Calculated properties

Ir1 Si1 U1 [Pnma, No. 62]
functional: DFT-HSE06
calculated band gap: 0.00 eV

Cd2 S2 Sn1 Te1 [I4/mmm, No. 139], on the lattice of Pb2SnS2Te
functional: DFT-r2SCAN
calculated band gap: 0.00 eV

defect chalcopyrite cadmium aluminum selenide, +1.6% biaxial strain in the (001) plane
functional: DFT (LDA)
energy relative to the unstrained cell: 1.728 meV/atom
mean in-plane stress, positive in tension: 0.691 GPa

ordered GaP0.6As0.4 [C2, No. 5], -3% biaxial strain in the (010) plane
functional: GFN1-xTB (tight binding)
volume: 22.3 Å³/atom